Calculated properties

ωB97M-V//r²SCAN+rVV10 predicts that the reaction Hf* + PMe3(g) → Hf(PMe3)* at a top Hf atom (originally bonded to 6 F; already out on the surface, 6.3 Å from its lattice site) on F-terminated m-HfO2(-111) (18.3 F nm⁻²) (in a rebuilt form of the surface, 1.31 nm² cell) (remark: not checked against measurements; a state may be metastable; the surface has many rebuilt forms, and lower ones may exist; the surface is metastable, as it has a lower form) has a reaction energy of the ligand's uptake of -1.72 eV.

r²SCAN+rVV10 gives the reaction Al* + F* + SiCl4(g) → AlCl* + SiFCl3(g) at a top Al atom (originally bonded to 6 F) on six-coordinate site of α-AlF3(01-12) (1.92 nm² cell) (remark: not checked against measurements) a reaction energy of the ligand's uptake of -0.19 eV.

RPBE//r²SCAN+rVV10 predicts that the reaction Ga(C2H5)2* + F* + C2H6(g) → Ga(C2H5)3* + HF(g) at the added Ga atom (originally bonded to 6 F) on GaF3(01-12) with one added GaF3 unit (2.01 nm² cell) (remark: not checked against measurements; a state may be metastable) has a reaction energy of the ligand's uptake of 2.12 eV.

HSE06-D3(BJ)//r²SCAN+rVV10 gives the reaction Al(acnac)2* + F* + Hacnac(g) → Al(acnac)3* + HF(g) (acnac = 4-iminopent-2-en-2-olate) at a top Al atom (originally bonded to 3 O and 3 F) on fluorinated α-Al2O3(0001) with 15.3×10¹⁴ F/cm² (1.37 nm² cell) (remark: not checked against measurements; a state may be metastable; crowded by its periodic images) a reaction energy of the ligand's uptake of 0.84 eV.

RPBE//r²SCAN+rVV10 predicts that the reaction Hf(C2H5)3* + F* + Zn(C2H5)2(g) → Hf(C2H5)4* + ZnF(C2H5)(g) at the added Hf atom (originally bonded to 6 F) on HfF4(100) with one added HfF4 unit (1.52 nm² cell) (remark: not checked against measurements) has a reaction energy of the ligand's uptake of 2.17 eV.